Within PBEsol, cesium lead oxide (Cs2PbO3) in Cmcm, No. 63 is found to have a theoretical bandgap of 1.56 eV.

Within r2SCAN, SnGeSi2O8 in P1, No. 1 (+1.5% uniaxial strain along [001]) is found to have a theoretical bandgap of 4.03 eV.

Within PBEsol, wurtzite gallium monoarsenide in P63mc, No. 186 (on the lattice of AlAs) is found to have a theoretical bandgap of 0.37 eV. Experimentally, GaAs (phase not stated) has a band gap of 1.42 eV (approximate, undoped).

Within LDA, PbO in Pmn21 (+1.6% biaxial strain in the (010) plane, other dimensions held) is found to have a theoretical bandgap of 1.67 eV. Experiment gives unstrained PbO (tetragonal, P4/nmm) a band gap of 1.9 eV (indirect).

Within HSE06, barium scandium niobium oxide (Ba2ScNbO6) in P4/mmm, No. 123 is found to have a theoretical bandgap of 1.67 eV.

sodium molybdenum oxide (NaMoO2) in R-3m, No. 166 (+1.2% biaxial strain in the (0001) plane) was studied in r2SCAN, where its theoretical bandgap equals 0.00 eV.

Within HSEsol, a sheet of VAsCl is found to have a theoretical bandgap of 0.00 eV.

Within MS2, antifluorite dimagnesium germanide in Fm-3m, No. 225 is found to have a theoretical bandgap of 0.25 eV. Experimentally, it has a band gap of 0.54 eV (antifluorite, 298 K).